First-principles data

r²SCAN+rVV10 gives NaCaSb in P4/nmm a theoretical density of 3.54 g cm⁻³ and a cohesion energy of 2.99 eV per atom.